Simulation summary

HSE06 gives a Si-on-N substitution in zinc-blende BN (remark: not checked against measurements) a zero phonon line (electron capture at charge 0) of 3.00 eV, a relaxation energy (electron capture at charge 0) of 0.68 eV, a mean phonon energy (electron capture at charge 0) of 136 meV, a lower bound on the Huang Rhys factor (electron capture at charge 0) of 5.0, a classical barrier to nonradiative capture (electron capture at charge 0) of 1.97 eV and an emission peak if radiative (electron capture at charge 0) of 2.32 eV.
r²SCAN with HSE06 band edges gives interstitial Cr in alpha-quartz SiO2 (P3221) (remark: a lower state may be missing; an unsure finite-size correction) a zero phonon line (electron capture at charge +2) of 4.01 eV, a relaxation energy (electron capture at charge +2) of 1.25 eV, a mean phonon energy (electron capture at charge +2) of 71 meV, a lower bound on the Huang Rhys factor (electron capture at charge +2) of 17.4, a classical barrier to nonradiative capture (electron capture at charge +2) of 1.53 eV and an emission width at 300 K (electron capture at charge +2) of 0.75 eV.